Simulation summary

corundum (aluminum(III) oxide), As at the Al position | G₀W₀@r2SCAN + r2SCAN relaxation energies (remark: an unsure finite-size correction; the host's gap may be too narrow; not converged with the cell's size; not checked against measurements) | transition level above valence band (-2/-4): 8.44 eV